At the rVV10 level, Ge2STe3 (Cm) shows a ΔHf of -0.03 eV per atom.
According to LDA, VCoGe (P6_3/mmc, #194) (-2.4% biaxial strain in the (0001) plane) has a frequency of the lowest Γ-point optical mode (negative values denote imaginary frequencies) of -92.22 cm-1.